First-principles data

formula & symmetry & system & method & result \\
\hline
Cs2GeF2Cl4 & I4/mmm, tetragonal & biaxially strained by +2% in the (001) plane & LDA & calculated smallest direct gap 3.040 eV \\
V3Hg & Pm-3n, cubic & - & GGA-PBEsol & volume 15 Å³ per atom \\
BaPt4Mg & F-43m & - & LDA & formation energy -0.6 eV per atom \\
Ru2Al3 & I4/mmm, tetragonal & - & PBEsol+DMFT & largest lasting moment of a d shell in the paramagnet 0.000 μB; largest instantaneous moment of a d shell 1.364 μB; mass enhancement of the quasiparticles 1.079 \\